{"formula": "CHOH* dissociation into CH* and OH* on Ir(111)", "xc": "harmonic transition-state theory on rev-vdW-DF2", "remark": "this method missed its lab check on barriers", "log10 of the rate constant of the forward reaction in s⁻¹ at 200 °C": 6.5, "log10 of the rate constant of the forward reaction in s⁻¹ at 300 °C": 7.5, "log10 of the rate constant of the forward reaction in s⁻¹ at 400 °C": 8.2, "log₁₀(k_−1/s⁻¹), reverse step, per site with θ = 1 for each reacting adsorbate, T = 300 °C": 5.0}
{"formula": "bond scission in adsorbed C2H6 to give 2 CH3* on Ru(10-15)", "xc": "harmonic transition-state theory on rev-vdW-DF2", "remark": "this method missed its lab check on barriers", "log10 of the rate constant of the forward reaction in s⁻¹ at 200 °C": -1.5, "log10 of the rate constant of the forward reaction in s⁻¹ at 300 °C": 1.0, "log10 of the rate constant of the forward reaction in s⁻¹ at 400 °C": 2.8, "log₁₀(k_−1/s⁻¹), reverse step, per site with θ = 1 for each reacting adsorbate, T = 300 °C": -4.8, "log10 of the reactive sticking coefficient at 300 °C": -9.6}
{"formula": "dissociation of adsorbed CHCHCHCHC into adsorbed CHCHCHCH and adsorbed C on the Si-terminated (112) surface of tetragonal MoSi2", "xc": "harmonic transition-state theory on rev-vdW-DF2", "remark": "this method missed its lab check on barriers; the surface itself rearranges; the barrier may be too low, as DFT didn't follow the whole path; the saddle is mainly another motion than the bond's breaking", "log10 of the rate constant of the forward reaction in s⁻¹ at 200 °C": -11.2, "log10 of the rate constant of the forward reaction in s⁻¹ at 300 °C": -6.8, "log10 of the rate constant of the forward reaction in s⁻¹ at 400 °C": -3.6, "log₁₀(k_−1/s⁻¹), reverse step, per site with θ = 1 for each reacting adsorbate, T = 300 °C": 3.5}
{"formula": "the reaction Al(CH3CH(CH2)CH3)3Br* → Al(CH3CH(CH2)CH3)2Br* + CH3CH(CH2)CH3* on Al-terminated Al3Ti(110)", "xc": "harmonic transition-state theory on optB88-vdW//rev-vdW-DF2", "remark": "the same calculation in rev-vdW-DF2 missed its lab check on barriers; only an estimate, as no saddle converged", "log10 of the rate constant of the forward reaction in s⁻¹ at 200 °C": 7.4, "log10 of the rate constant of the forward reaction in s⁻¹ at 300 °C": 8.3, "log10 of the rate constant of the forward reaction in s⁻¹ at 400 °C": 8.9, "log₁₀(k_−1/s⁻¹), reverse step, per site with θ = 1 for each reacting adsorbate, T = 300 °C": 7.1}
{"formula": "the reaction Al(Me-amd)I* → Al(Me-amd)* + I* on Al/Ni-terminated NiAl(110)", "case": "Me-amd: N,N'-dimethylacetamidinate", "xc": "harmonic transition-state theory on RPBE//rev-vdW-DF2", "remark": "the saddle has no imaginary mode on a rigid slab", "log10 of the rate constant of the forward reaction in s⁻¹ at 200 °C": 13.0, "log10 of the rate constant of the forward reaction in s⁻¹ at 300 °C": 13.1, "log10 of the rate constant of the forward reaction in s⁻¹ at 400 °C": 13.1, "log₁₀(k_−1/s⁻¹), reverse step, per site with θ = 1 for each reacting adsorbate, T = 300 °C": 8.9}
{"formula": "bond-breaking step MoO2I2* → MoO2I* + I* on oxygen-precovered molybdenum (110), 10.7 O nm⁻²", "case": "simulation cell of 1.12 nm² in the surface plane", "xc": "harmonic transition-state theory on optB88-vdW//rev-vdW-DF2", "remark": "the same calculation in rev-vdW-DF2 missed its lab check on clean surfaces' barriers; the layer rearranges into a higher form than its reference, and a lower one may exist; it may split as it lands; the layer has a lower arrangement that the search missed; the barrier may be far too high, as the path may not begin at the reactant's lowest pose; no saddle was found on the path", "log10 of the rate constant of the forward reaction in s⁻¹ at 200 °C": 8.7, "log10 of the rate constant of the forward reaction in s⁻¹ at 300 °C": 9.6, "log10 of the rate constant of the forward reaction in s⁻¹ at 400 °C": 10.2}
{"formula": "reaction Rh(C2H4)2(acac)* → Rh(CH3C(O)CHC(CH2)O)(C2H4)2* + H* on Rh(211)", "case": "acac: acetylacetonate", "xc": "harmonic transition-state theory on rev-vdW-DF2", "remark": "this method missed its lab check on barriers", "log10 of the rate constant of the forward reaction in s⁻¹ at 200 °C": 9.8, "log10 of the rate constant of the forward reaction in s⁻¹ at 300 °C": 10.3, "log10 of the rate constant of the forward reaction in s⁻¹ at 400 °C": 10.6, "log₁₀(k_−1/s⁻¹), reverse step, per site with θ = 1 for each reacting adsorbate, T = 300 °C": -3.4, "log10 of the reactive sticking coefficient at 300 °C": 0.0}
{"formula": "surface reaction W(CH3)F5* + H* ⟶ WF5* + CH4* on the W(110) slab", "xc": "harmonic transition-state theory on optB88-vdW//rev-vdW-DF2", "remark": "the same calculation in rev-vdW-DF2 missed its lab check on barriers; only an estimate, as no saddle converged", "lg(kf/s⁻¹) at 200 °C, site-normalised, unit coverages": 12.8, "lg(kf/s⁻¹) at 300 °C, site-normalised, unit coverages": 13.0, "lg(kf/s⁻¹) at 400 °C, site-normalised, unit coverages": 13.1, "log₁₀(k_−1/s⁻¹), reverse step, per site with θ = 1 for each reacting adsorbate, T = 300 °C": 3.1}